gallium zinc oxide (amorphous, 5 Ga per 1 Zn), O atom (neighbours Ga at 1.78 Å (which has 4 O), Zn at 1.95 Å (5 O), Zn at 1.97 Å (4 O); 3.54 Å from the defect) at an O vacancy (charge 0; the missing O was bonded to 3 Ga and 1 Zn; nearest metals Ga at 1.6 Å, Ga at 1.8 Å, Ga at 2.1 Å, Zn at 2.7 Å and Ga at 3.5 Å) / LAK with a full core hole on r²SCAN geometries (remark: such values missed their lab check; a learned potential made the glass) / change in oxygen K-edge X-ray absorption onset energy from that of the same atom without the defect: -0.06 eV / shift in the center of gravity of the O K-edge absorption relative to the same atom without the defect: 0.02 eV
indium gallium oxide (amorphous, 2 In per 1 Ga), O atom (of a hydroxyl; neighbours In at 2.18 Å (which has 6 O), Ga at 2.24 Å (6 O), In at 2.25 Å (6 O); H at 0.979 Å; 0.98 Å from the defect) at interstitial H (charge +1; as a hydroxyl; nearest metals Ga at 2.6 Å, In at 2.7 Å, In at 2.8 Å, In at 2.8 Å and Ga at 3.1 Å) / LAK with a full core hole on r²SCAN geometries (remark: such values missed their lab check; a learned potential made the glass) / change in oxygen K-edge X-ray absorption onset energy from that of the same atom without the defect: 2.52 eV / shift in the center of gravity of the O K-edge absorption relative to the same atom without the defect: 0.83 eV
indium zinc oxide (amorphous, 1 In per 5 Zn), O atom (neighbours Zn at 1.94 Å (which has 3 O), Zn at 1.98 Å (4 O), Zn at 2.05 Å (4 O), Zn at 2.25 Å (3 O); 2.91 Å from the defect) at an O vacancy (charge 0; the missing O was bonded to 1 In and 3 Zn; nearest metals Zn at 1.5 Å, Zn at 2.0 Å, Zn at 2.4 Å, In at 2.5 Å and Zn at 3.1 Å) / r²SCAN with half a core hole (remark: such values missed their lab check; a learned potential made the glass) / change in oxygen K-edge X-ray absorption onset energy from that of the same atom without the defect: -0.81 eV / shift in the center of gravity of the O K-edge absorption relative to the same atom without the defect: -0.43 eV
a-InGaZnO (In:Ga:Zn = 5:1:3), O atom (neighbours Zn at 1.90 Å (which has 4 O), Zn at 2.01 Å (4 O), Zn at 2.03 Å (4 O), In at 2.29 Å (5 O); 3.36 Å from the defect) at an O vacancy (charge +2; the missing O was bonded to 2 In and 2 Zn; nearest metals In at 2.1 Å, Zn at 2.4 Å, In at 2.6 Å, Zn at 2.8 Å and Zn at 2.8 Å) / LAK with a full core hole on r²SCAN geometries (remark: such values missed their lab check; a learned potential made the glass; includes a lasting rearrangement of the glass) / change in oxygen K-edge X-ray absorption onset energy from that of the same atom without the defect: -0.25 eV / shift in the center of gravity of the O K-edge absorption relative to the same atom without the defect: 0.04 eV